DFT results

When the reaction Hf(OtBu)4 → Hf(OtBu)3* + OtBu* (Hf(OtBu)4 = tetrakis(tert-butoxo)hafnium) at a full inhibitor layer of ethanol (bound by EtOH → C2H5O* + ½ H2; 6.7 per nm²) on bare W(110) (1.48 nm² cell, gas at 10 Pa) is calculated with transition-state theory on rev-vdW-DF2//r²SCAN+rVV10 (remark: not checked against measurements; from a constrained structure, not a true saddle; with estimated vibrations), the log k (base 10, k in s⁻¹) for the surface reaction from the adsorbed state at 250 °C is -59.6.